First-principles data

Compound	Space group	Case	Functional	Remark	Result
GB diffusion of As in the Σ5 (310)[001] symmetric tilt GB of fcc Cu	-	-	r2SCAN	this method missed its lab check	diffusion barrier of the As_CuV_Cu pair along [001] 0.68 eV; diffusion barrier of the As_CuV_Cu pair along [1-30] 0.98 eV; As interstitial/interstitialcy migration energy, [001] direction 0.56 eV; As interstitial/interstitialcy migration energy, [1-30] direction 0.85 eV
β-ZrF₄(100) carrying one extra ZrF₄ formula unit	-	reaction Zr* + 4 F* + 3 H(Me2amd)(g) → ZrF(Me2amd)3(g) + 3 HF(g) (Me2amd = N,N'-dimethylacetamidinate) at the added Zr atom (originally bonded to 6 F), 1.54 nm² cell	ωB97M-V//r²SCAN+rVV10	r2SCAN+rVV10 missed its lab check on which materials etch	overall energy of reaction per atom etched 3.34 eV
W5Si3	I4/mcm	-	RPBE + Boltzmann transport	the same calculation in r2SCAN missed its lab check; the mean free path is too short for Boltzmann transport to be reliable	ρph along the a axis at 373 K 67.6 uOhm cm; ρc(373 K), phonon-limited 81.9 uOhm cm; phonon-limited electrical resistivity at 373 K, averaged over directions 71.8 uOhm cm
gas-phase reaction SiH2Cl2 → SiH2Cl + Cl	-	-	a collision-limit estimate on PBE0-D3(BJ) with Lindemann falloff	not checked against measurements	log10 of the upper limit to the rate constant in s⁻¹ at 300 °C in 100 Pa of N₂ -25.8
missing oxygen atom in amorphous Ga-Zn oxide with an Ga-to-Zn atomic ratio of 2:1	-	mean over sites	DD-PBE0	a learned potential made the glass; not checked against measurements; in r2SCAN it would probably ionise first at most sites; a larger cell would probably lower r2SCAN's barrier at some sites	lowest single-hop vacancy migration barrier, charge 0 1.99 eV
clean (110) facet of W	-	reaction C4H9* + H2O → C4H10 + OH* at a full inhibitor layer of butanethiol (bound by BuSH → C4H9* + S* + ½ H2; 2.7 per nm²), 1.48 nm² cell	optB88-vdW//r²SCAN+rVV10	r2SCAN+rVV10 missed its lab check on layers' densities and losses	TS energy relative to separated reactants 0.25 eV; reaction energy with the products still adsorbed, referenced to the separated reactants -1.25 eV; reaction energy from the separated reactants to the separated products -0.67 eV; ΔE, separated reactants → separated products, annealed surface -0.89 eV; desorption energy of the gaseous by-product 0.58 eV
an adatom of Cl on free-standing monolayer SnS (puckered)	-	-	r²SCAN+rVV10	not checked against measurements	binding energy of the free neutral atom to the sheet (positive if bound) 2.28 eV
reaction Rh(acac)(cod)(g) + 63/4 O2(g) → Rh(s) + 11 CO2(g) + 2 CO(g) + 19/2 H2O(g)	-	acac: acetylacetonate, cod: 1,5-cyclooctadiene	CCSD(T) with measured sublimation enthalpies	-	reaction enthalpy ΔH at T = 298 K -68.71 eV
amorphous InGaZnO₄	-	O atom (bonded to 2 In, 1 Ga and 1 Zn; 2.90 Å from the defect) at interstitial H (charge +1; as a hydroxyl; nearest metals Zn at 2.3 Å, Zn at 2.3 Å, Zn at 2.6 Å, Zn at 2.6 Å and In at 2.8 Å)	r2SCAN	not checked against measurements; a learned potential made the glass; without the cell's charged background, about 0.2 eV higher per unit of positive charge; with the core hole its sign may differ	initial-state O 1s core-level binding energy shift relative to the O average in the defect-free film 0.47 eV; initial-state ΔBE(O 1s) vs. the same atom without the defect 0.15 eV
(2×1)-reconstructed Si(100) surface with each dimer atom capped by one H	-	Ru atom (in O3Ru; bonded to 3 O, and to 2 Si of the surface) of reacted RuO4 (split into O2Ru (on Si) and 2 × O (on Si)), coverage 0.85 per nm²	HSE06 ΔSCF on r²SCAN+rVV10 geometries	its lab check passed, but had no case like this; its calibration, in a metal, may not carry over; other products may be lower; less sure, as electrons probably drifted into a level that the hole pulls down; less sure for a transition metal in a compound	Ru 3d5/2 BE (vs. E_vac of the adsorbate-free surface, one-point calibration to experiment) 284.40 eV
gaseous SnMe3(NSi2H6)	-	NSi2H6: disilylamido	PBE0-D3(BJ)	-	molecular dipole 2.50 D; HOMO eigenvalue -7.01 eV; theoretical ΔE_HOMO-LUMO 6.49 eV; zero-point energy (ZPE) 431.3 kJ mol⁻¹; standard molar entropy S°_m(298 K) 511 J/(mol K); harmonic vibrational frequency of the most intense IR band 948 cm⁻¹
fluorinated wurtzite ZnO(10-10), with 11.9 F per nm²	-	reaction Zn* + F* + CH3COOH(g) → Zn(CH3COO)* + HF(g) at a top Zn atom (originally bonded to 4 F and 1 O), 1.34 nm² cell	HSE06-D3(BJ)//r²SCAN+rVV10	not checked against measurements; the surface is metastable, as it has a lower form	energy change on ligand uptake -0.38 eV
amorphous oxide with a metal composition of In:Ga:Zn = 2:1:2	-	O atom (bonded to 3 In and 1 Zn; 3.52 Å from the defect) at an O vacancy (charge 0; the missing O was bonded to 1 In, 1 Ga and 1 Zn; nearest metals Zn at 1.7 Å, In at 1.8 Å, Ga at 2.4 Å, Zn at 2.9 Å and In at 3.2 Å)	HSE06 on r²SCAN geometries	such values missed their lab check; a learned potential made the glass	¹⁷O C_Q -2.12 MHz
acetone adsorbed on bare NiAl(110)	-	coverage 1.08 per nm², intact	r²SCAN+rVV10	-	net Bader charge of the adsorbate -1.15 e; Φ(with adsorbate) − Φ(without adsorbate) -0.57 eV
δ-Pd2Al3	P-3m1	-	r²SCAN with spin–orbit coupling	not checked against measurements	Fermi surface area (both spin channels included) 20.8 Å⁻²; mean Fermi velocity vF 10.3 ×10⁵ m/s; density of states at the Fermi level 0.219 states/(eV atom)
AlMe3 adsorbed on a free monolayer of MoS2	-	coverage 0.72 per nm², intact	RPBE-D3//r²SCAN+rVV10	not checked against measurements	adsorption energy with respect to half a free trimethylaluminum dimer -0.18 eV